Computed values

r2SCAN meta-GGA gives TaTiSi₄ [C2/m] an E_form of -0.34 eV per atom.

DFT-LDA gives In₄Al₃Sb₆As [R3m] an E_form of -0.13 eV per atom.

HSE06 hybrid DFT gives Pt3Si2 [P-3m1] (remark: doubtful: it includes the strain energy of another functional's geometry) an E_form of -0.63 eV per atom.

r2SCAN meta-GGA predicts that ScZn₄Al [F-43m] has an E_form of -0.14 eV per atom.

DFT (PBEsol) predicts that La₃SnO [Pm-3m] has an E_form of -1.63 eV per atom.

WC predicts that KNa₂Cu₃P₂ [R-3m] (remark: doubtful: it includes the strain energy of another functional's geometry) has an E_form of -0.33 eV per atom.

r2SCAN meta-GGA gives WTa3Se4Te4 [P3m1] (remark: doubtful: it includes the strain energy of another functional's geometry) an E_form of -0.51 eV per atom.

PET-OMAD-S (machine-learned potential) predicts that TiPtCu₂ [I4/mmm] has an E_form of -0.46 eV per atom.

r2SCAN meta-GGA gives LiLuC₂O₆ [R-3] an E_form of -2.30 eV per atom.

vdW-DF2 gives Cd4S3Te [R3m] an E_form of -0.65 eV per atom.

PBEsol+D3 gives CaCuP [P6₃/mmc] an E_form of -0.91 eV per atom.

OFR2 predicts that Zr₄CdGa [I422] (remark: doubtful: it includes the strain energy of another functional's geometry) has an E_form of -0.21 eV per atom.

DFT-LDA predicts that B2 VRu [Pm-3m] has an E_form of -0.19 eV per atom.

RPA@r²SCAN predicts that CsLi₂F₃ [I4/mmm] (remark: doubtful: it includes the strain energy of another functional's geometry) has an E_form of -3.00 eV per atom.

WC gives Ti2CoS3 [P6322] (remark: not the ground state; doubtful: it includes the strain energy of another functional's geometry) an E_form of -1.07 eV per atom.

DFT (PBEsol) gives ordered Cs₀.₅K₀.₅F [R-3m] an E_form of -2.68 eV per atom.

r2SCAN meta-GGA gives Ti₂Pd₂Ni₂InAl [P-4m2] an E_form of -0.57 eV per atom.

WC gives Sb₂InGaS₆ [R3] an E_form of -0.42 eV per atom.

r²SCAN+SOC gives HfZr₅N₆ [P-6m2] an E_form of -1.90 eV per atom.

rev-vdW-DF2 gives GeSi8C [R3m] (remark: doubtful: it includes the strain energy of another functional's geometry) an E_form of 0.20 eV per atom.

DFT-LDA gives CsBiTe₂ [R-3m] (remark: doubtful: it includes the strain energy of another functional's geometry) an E_form of -0.61 eV per atom.

PET-OMAD-S (machine-learned potential) predicts that CdZn₃S₃Te [Cm] has an E_form of -0.59 eV per atom.

HSE06 hybrid DFT predicts that Rh₈CoNi [P2/m] (remark: doubtful) has an E_form of -0.07 eV per atom.

SCAN predicts that MoGaO₃ [P2₁/m] (remark: not the ground state; doubtful: it includes the strain energy of another functional's geometry) has an E_form of -1.79 eV per atom.